First-principles data

1. gaseous Zr(NMe2)3(OSiH3), name: tris(dimethylamido)(siloxo)zirconium: binary-encounter-Bethe (BEB) theory on G0W0 levels//ωB97X-D3(BJ) (remark: not checked against measurements) peak electron-impact total ionization cross section (TICS) 37.3 Å², electron impact energy at maximum σ_ion 73 eV
2. uncoated TiN(100) substrate, ordered monolayer of the alcohol C12H26O (R-OH → RO* + ½ H2, R = dodecyl), 3.2 molecules per nm², 2 per cell: r²SCAN+rVV10 on rev-vdW-DF2 geometries (remark: not checked against measurements) per-molecule reaction energy ΔEr (from the uncoated surface and gaseous reactant, ΔEr < 0 favorable) -2.46 eV, φ (uncoated substrate) 2.79 eV
3. amorphous Zr41Si11N48 with one Zr atom replaced by B, mean over sites: r2SCAN (remark: a learned potential made the glass) net Bader charge of B 1.98 e, volume enclosed by the zero-flux surfaces around B 3.2 Å^3, local magnetic moment of B 0 Bohr magnetons, nearest-neighbor distance of B 1.46 Å
4. Al(C2H5)3···NH2 pre-reaction complex for gas-phase abstraction leading to Al(CH3CH)(C2H5)2 + NH3, doublet: ωB97M-V//ωB97X-D3(BJ) (remark: not checked against measurements) H − H(separated reactants) at 298 K -165.7 kJ/mol
5. ordered Hf0.5Zr0.5O2 (space group Pc, no. 7), N–Y complex (N_O–Y_Zr), polar orthorhombic phase, Hf and Zr in alternate (001) planes, charge +1, spin 1/2, on the O site with 2 Hf and 1 Zr at a mean 2.11 Å, about C1 symmetry, nucleus: N with 1 O at 1.36 Å, 2 Hf at 2.16 to 2.23 Å and 1 Y at 2.62 Å, part of the defect and with the most spin: HSE06 ¹⁴N Fermi contact hyperfine constant 21.4 MHz, axial part b of the ¹⁴N hyperfine interaction (A∥ = a_iso + 2b) 34.8 MHz, e²Qq/h (¹⁴N) -6.88 MHz, ηQ 0.49, spin density integrated over the atom's Voronoi cell 0.673 electrons, local s-channel spin population (PAW-sphere projection) 0.016 electrons
6. Zr4Al3 (space group P6/mmm), added Zr atom, having taken the site of one Al, which it pushed off: PBEsol + dilute-defect thermodynamics (remark: not checked against measurements) effective defect formation energy in the stoichiometric compound at low temperature 4.70 eV
7. an extra Ir atom in amorphous SrTiO3, charge -1, Fermi level at mid-gap, mean over cells' lowest sites: DD-PBE0 on r²SCAN geometries (remark: not checked against measurements; a learned potential made the glass) solution energy referenced to the isolated Ir atom -2.46 eV
8. the reaction Mo((CH3)3CN)2(N(CH3)2)2* → Mo((CH3)3CN)(N(CH3)2)2* + (CH3)3CN* on Mo(110) precovered with 11.4 Si per nm², 1.75 nm² cell: harmonic transition-state theory on RPBE//rev-vdW-DF2 (remark: the surface itself rearranges; may be too fast, as any rise to the separated fragments isn't counted; the reactant is unbound in this method, so this means little) log10 of the forward rate coefficient in s⁻¹ at 200 °C 3.6, log10 of the forward rate coefficient in s⁻¹ at 300 °C 5.3, log10 of the forward rate coefficient in s⁻¹ at 400 °C 6.5
9. NiSi2 (space group Fm-3m), P on Si's site near Si on Ni's site: r2SCAN (remark: the real crystal may never be dilute in its defects) relaxation volume in a 192-site supercell 11.9 Å^3, separation between the defect atom and its nearest Ni neighbour 2.31 Å, Q_Bader(P), defect atom -0.51 e
10. orthorhombic HfO2 (space group Pca21, no. 29), F–Sc complex (F_O–Sc_Hf), charge -1, spin 1/2, on the O site with 3 Hf at a mean 2.10 Å, about C1 symmetry, nucleus: Hf with 7 O at 2.04 to 2.26 Å, 5.93 Å from the atom with the most spin: HSE06 (remark: hardly checked against measurements for such a metal; this charge is never the stable one; the electron may be partly the host's own; the orbital term is left out, and may be large; the isotropic part lacks core polarization) smallest-magnitude principal value of the ¹⁷⁷Hf hyperfine tensor 14.4 MHz, ¹⁷⁷Hf A-tensor eigenvalue of intermediate magnitude 14.8 MHz, largest-magnitude principal value of the ¹⁷⁷Hf hyperfine tensor 15.8 MHz
11. otherwise uncovered GaP(110), reaction H2(g) + CH3* → H* + CH4(g) (exchange with a surface group; the molecule's H atom bonds to the surface group's C atom, and the rest of the molecule stays on the surface) at a surface Ga atom, a neighbouring P bears H, 1.25 nm² cell: HSE06-D3(BJ)//r²SCAN+rVV10 (remark: its k-points omit Γ, so the gap may be too wide) slab LUMO energy relative to vacuum after the reaction step (any gaseous product removed) -3.58 eV
12. CO at Al-terminated ZrAl3(110) (D0₂₃ phase): optB88-vdW//rev-vdW-DF2 (remark: the same calculation in rev-vdW-DF2 missed its lab check) binding energy to the surface (negative if bound) -1.03 eV, energy of formation from CH4(g), H2O(g) and H2(g) 1.60 eV
13. an O vacancy near the interface of amorphous Al2O3 on β-Ga2O3(-201), 1.4 Å into the amorphous Al2O3 from interface 1: r2SCAN (remark: one site in one model; one charge is only metastable; a lower structure may be missing; the same calculation in HSE06 missed its lab check) (+2/+1) charge transition level above the VBM of β-Ga2O3 3.21 eV
14. a-SiO2 surface, F surface density 4.1 nm⁻², etch step (*O)SiF3 + Cl2(g) → *OCl + SiClF3(g) (Cl2 breaking the last Si-O back bond; once the site has reacted with 1 HF), at a site where one Si atom starts bonded to F at 1.56, F at 1.56, F at 1.57, O at 1.60 Å, 1.45 nm² cell: r²SCAN+rVV10 (remark: one patch of a glass that a learned potential made; one site of one small amorphous model; the surface is metastable, as it has a lower form) net Bader charge on the reacting O atom at the saddle point -1.34 e, net Bader charge on the reacting Si atom at the saddle point 3.34 e
15. product complex (PC) for Si(NH2)(OCH3)3 + NH3 → Si(NH2)2(OCH3)2 + CH3OH (protolysis, gas phase), singlet: ωB97X-D3(BJ) relative entropy at 298 K and 1 bar (vs. separated reactants) -138.6 J/(mol K), Hirshfeld partial charge summed over the first reactant's atoms -0.08 e
16. bare Ta(110), surface Ta atom (bonded to 10 Ta, and to Cl of the adsorbate; level with the adsorbate-free surface's top heavy atom; one of 4 alike) beside intact adsorbed MoCl5, coverage 0.81 per nm²: r²SCAN+rVV10 (remark: at best metastable, as a reacted form is lower) shortest Ta-Ta bond distance 2.73 Å, longest Ta–Ta bond length 3.38 Å, surface–adsorbate Ta–Cl bond length 2.59 Å